Simulation summary

SrBaSi(100) surface (space group Pnma, #62), 8.4 Å film / BLYP / surface energy 0.35 J/m²
Ni2Si(10-10) surface (space group P-62m, #189), 11.1 Å film / MACE-MPA-0 (machine-learned potential) / surface energy 2.28 J/m²
La4Ca3(101) surface (space group I4/mmm, #139), 3.7 Å film / SOGGA (remark: doubtful: it includes the strain energy of another functional's geometry) / surface energy 0.75 J/m²
Zn2Au2Pd5(100) surface (space group C2/m, #12), 11.2 Å film / PET-OMAD-S (machine-learned potential) / surface energy 1.55 J/m²
Ti4FeZn (space group P4/mmm), (110) surface, 8.3 Å film / MS0 (remark: doubtful: it includes the strain energy of another functional's geometry) / surface energy 2.15 J/m²
CdFrP(100) surface (space group P4/nmm, #129), 6.7 Å film / r²SCAN / surface energy 0.40 J/m²
alpha-cristobalite SiO2(001) surface, 8.8 Å film / BKS (force field) / surface energy 3.12 J/m²; vs lab value: SiO2 (phase not stated): mean surface energy 0.287 J/m²
Cr3CN (space group Cmcm), (110) surface, 7.9 Å film / PBEsol / surface energy 2.97 J/m²